First-principles data

trigonal MnYCsCl6 [P-31m] was studied in DFT-PBEsol, where its formation energy per atom equals -1.84 eV atom⁻¹.
orthorhombic ordered Mg0.25Hg0.5Zn0.25Te [Pmm2] was studied in PET-OMAD-S (machine-learned potential), where its formation energy per atom equals -0.36 eV atom⁻¹.
Within r²SCAN+D3(BJ), rhombohedral LaInS2 [R-3m] (remark: doubtful: it includes the strain energy of another functional's geometry) is found to have a formation energy per atom of -0.95 eV atom⁻¹.
Sn3VS3Se5 [P3m1] was studied in r²SCAN+D3(BJ) (remark: doubtful: it includes the strain energy of another functional's geometry), where its formation energy per atom equals -0.31 eV atom⁻¹.
Within r²SCAN+D3(BJ), As2TeSeBr2 [Pm] is found to have a formation energy per atom of -0.34 eV atom⁻¹.
Within DFT-HSE06, orthorhombic Pd2EuSrAs2 [Imm2] (remark: doubtful: it includes the strain energy of another functional's geometry) is found to have a formation energy per atom of -1.10 eV atom⁻¹.
hexagonal Ag3Sr [P63/mmc] was studied in DFT-PBEsol, where its formation energy per atom equals -0.18 eV atom⁻¹.
Within MACE-MPA-0 (machine-learned potential), tetragonal Co12Pt3Fe [P4/mmm] is found to have a formation energy per atom of -0.03 eV atom⁻¹.
trigonal SnZrHfSe6 [P3m1] was studied in MACE-MPA-0 (machine-learned potential) (remark: doubtful: it relaxed to a cell whose proportions differ from the given one's by over 8%), where its formation energy per atom equals -0.76 eV atom⁻¹.
Within DFT-r2SCAN, cubic PbSrGe2O6 [Fm-3m] is found to have a formation energy per atom of -2.00 eV atom⁻¹.
Within r²SCAN+D3(BJ), trigonal Bi3Cu2Ag4Au3 [P3m1] is found to have a formation energy per atom of 0.24 eV atom⁻¹.
V7Co [I4/mmm] was studied in MACE-MPA-0 (machine-learned potential), where its formation energy per atom equals -0.07 eV atom⁻¹.
Within DFT-HSE06, triclinic ordered MgHf0.5Ti0.5N2 [P1] is found to have a formation energy per atom of -1.54 eV atom⁻¹.
tetragonal AlLu4Mg3 [P4/mmm] was studied in DFT-HSE06, where its formation energy per atom equals -0.18 eV atom⁻¹.
tetragonal Pt2TiY [P4/mmm] was studied in MS2 (remark: doubtful: it includes the strain energy of another functional's geometry), where its formation energy per atom equals -0.96 eV atom⁻¹.
Within RPA@r²SCAN, trigonal TiWS2Se2 [P3m1] is found to have a formation energy per atom of -0.99 eV atom⁻¹.
trigonal ordered PbZn2S0.5Se2.5 [P3m1] was studied in SOGGA11, where its formation energy per atom equals -0.46 eV atom⁻¹.
Within DFT-r2SCAN, orthorhombic AuLaO2 [Pnnm] is found to have a formation energy per atom of -2.30 eV atom⁻¹.
monoclinic AlScLu2O6 [C2/m] was studied in DFT-HSE06 (remark: doubtful: it includes the strain energy of another functional's geometry), where its formation energy per atom equals -3.48 eV atom⁻¹.
trigonal HgSb2 [P-3m1] was studied in PET-OMat-S (machine-learned potential), where its formation energy per atom equals 0.03 eV atom⁻¹.
tetragonal Co5V4P5 [I-4] was studied in DFT-r2SCAN, where its formation energy per atom equals -0.66 eV atom⁻¹.
C20F18N4 [P-1] was studied in BEEF-vdW, where its formation energy per atom equals -0.78 eV atom⁻¹.
Ni4V2Ge5 [Ibam] was studied in DFT-PBEsol, where its formation energy per atom equals -0.24 eV atom⁻¹.
Within DFT-r2SCAN, tetragonal WCs3O8 [I-42m] is found to have a formation energy per atom of -1.27 eV atom⁻¹.
orthorhombic Pb2NiBa [Cmcm] was studied in DFT-PBEsol, where its formation energy per atom equals -0.32 eV atom⁻¹.
Within DFT-PBEsol, PdGa2F5 [P4/mmm] is found to have a formation energy per atom of -1.31 eV atom⁻¹.
Within BEEF-vdW, V2S5 [P21/m] (remark: doubtful: it includes the strain energy of another functional's geometry) is found to have a formation energy per atom of -0.56 eV atom⁻¹.
monoclinic ordered In0.2Ga0.8P0.8Sb0.2 [Cm] was studied in GAM (remark: doubtful: it includes the strain energy of another functional's geometry), where its formation energy per atom equals -0.21 eV atom⁻¹.
tetragonal CuRhTi6 [I4/mmm] was studied in DFT (LDA) (remark: doubtful: it includes the strain energy of another functional's geometry), where its formation energy per atom equals -0.24 eV atom⁻¹.
monoclinic Hg3AsCl2Br [Pm] was studied in MACE-MPA-0 (machine-learned potential), where its formation energy per atom equals -0.45 eV atom⁻¹.
Within SCAN+rVV10, trigonal Pt2HfS3Se3 [P3m1] is found to have a formation energy per atom of -0.85 eV atom⁻¹.
cubic HfSTe [F-43m] was studied in PET-OMat-S (machine-learned potential), where its formation energy per atom equals -1.17 eV atom⁻¹.